Cu₃Ag₂Au₄ (C2/m)
functional: DFT-r2SCAN
mean Bader charge (Cu): 0.32 e
mean Bader charge (Ag): 0.16 e
mean Bader charge (Au): -0.32 e

CeNF (P4/nmm)
functional: DFT-r2SCAN
mean Bader charge (Ce): 2.21 e
mean Bader charge (N): -1.40 e
mean Bader charge (F): -0.81 e

MoO₃ (Pnma)
functional: DFT-r2SCAN
mean Bader charge (Mo): 2.87 e
mean Bader charge (O): -0.96 e

Cs₂TcF₇ (C2/c)
functional: DFT-r2SCAN
mean Bader charge (Cs): 0.95 e
mean Bader charge (Tc): 2.68 e
mean Bader charge (F): -0.65 e

C₂H₄AgN₅O₅ (Cc)
functional: r2SCAN+rVV10
mean Bader charge (Ag): 0.71 e
mean Bader charge (C): 1.98 e
mean Bader charge (O): -0.84 e
mean Bader charge (N): -0.49 e
mean Bader charge (H): 0.49 e

AgSbSe₂ (Cm)
functional: r2SCAN+rVV10
mean Bader charge (Ag): 0.39 e
mean Bader charge (Sb): 0.92 e
mean Bader charge (Se): -0.65 e

CsHS6 (P-1)
functional: r2SCAN+rVV10
mean Bader charge (Cs): 0.84 e
mean Bader charge (H): 0.18 e
mean Bader charge (S): -0.17 e

TaNi4P2 (P42/mnm)
functional: DFT-r2SCAN
mean Bader charge (Ta): 1.54 e
mean Bader charge (Ni): -0.02 e
mean Bader charge (P): -0.74 e